At the RPBE level, a vacant ruthenium site (Va_{Ru}) in B2 RuAl (remark: not checked against measurements) shows an elastic dipole P, with P_ij = P δ_ij (positive for expansion of the host) of -2.3 eV.